gaseous CoCp(CO)(py)⁻, doublet, anion of: carbonyl(cyclopentadienyl)(pyridine)cobalt | ωB97X-D3(BJ) | Hirshfeld partial charge on cobalt 0.13 e | total Hirshfeld charge of the cyclopentadienyl group -0.43 e | Hirshfeld partial charge on the carbonyl (CO) ligand -0.16 e | summed Hirshfeld atomic charges of the pyridine ligand -0.55 e | Hirshfeld N_α − N_β for the Co atom 1.85 | Hirshfeld spin density on the cyclopentadienyl ligand 0.15
reaction H2* + I* → HI* + H* on Al/Cu-terminated η2-CuAl(001) (axes b < c < a) | harmonic transition-state theory on rev-vdW-DF2 (remark: this method missed its lab check on barriers) | log10(k_f/s⁻¹) at 200 °C, per site at unit coverages -3.8 | log10(k_f/s⁻¹) at 300 °C, per site at unit coverages -1.3 | log10(k_f/s⁻¹) at 400 °C, per site at unit coverages 0.4 | log10(k_rev/s⁻¹) at 300 °C, per site at unit coverages 12.5
I in place of one Si atom in the top plane of the Si-terminated hexagonal MoSi2(10-11) surface, I relaxes off the site | rev-vdW-DF2 (remark: this method missed its lab check on pure metals) | substitution energy of I for Si (I referenced to gas-phase HI minus ½ H2, Si to solid Si) -0.72 eV | ΔE_seg (this site minus the equivalent site at 4.5 Å depth) -4.94 eV
6-atom Fe nanocluster on the clean (10-10) face of wurtzite-type ZnO, lowest form found, unreacted with the surface | HSE06+D3(BJ)//r2SCAN+rVV10 (remark: the same calculation in r2SCAN+rVV10 missed its lab check; a larger cell may hold a lower, longer shape; rests on an intact structure that is metastable against reacting with the surface; the program warned about an electronic state; the flat form isn't level) | island binding energy per atom with respect to well-separated adatoms (> 0 if bound) 0.28 eV | E_b/n relative to isolated gas-phase atoms (positive = bound) 2.54 eV | E_frag (4 + 2 atoms, fragments adsorbed) 0.65 eV
Ge(100)-p(2×2) (clean, buckled dimers), C atom (bonded to 3 H and Si; one of 6 alike) of intact adsorbed SiMe3(NHSiMe3), coverage 0.78 per nm² | r2SCAN+rVV10 | internuclear distance of the carbon-hydrogen bond 1.09 Å | internuclear distance of the carbon-silicon bond 1.87 Å | height above the topmost non-hydrogen atom of the adsorbate-free surface 3.2 Å
isolated Co adatom on 2 ML of pseudomorphic Pd on Mo(110) | RPBE (remark: not checked against measurements; probably depends on the cell's size; the added element's arrangement is assumed) | hopping barrier along the easiest diffusion direction 0.613 eV | surface exchange barrier 0.706 eV
pristine Pd(111), surface Pd atom (bonded to H and 9 Pd; level with the adsorbate-free surface's top heavy atom; one of 8 alike) beside reacted Si2H6 (split into 2 × SiH (on Pd) and 4 × H (on Pd)), coverage 0.95 per nm² | RPBE ΔSCF on r2SCAN+rVV10 geometries (remark: its lab check passed, but had no case like this; other products may be lower) | BE(Pd 3d5/2) relative to the Fermi edge with single-line experimental calibration 335.08 eV | Pd 3d5/2 relative binding energy (substrate line set to zero) -0.01 eV
4H-SiC, nearest-neighbor As_Si–Cl_C pair, on the hexagonal site of C and the hexagonal site of Si, net spin 0 μB at charge +2 and 1 μB at charge +1, in a metastable form at charge +2 | HISS (remark: depends on the cell's size; this method missed its lab check) | charge-state transition level (+/2+) referenced to the VBM 2.60 eV | charge-state transition level (+/2+) under the CBM 1.08 eV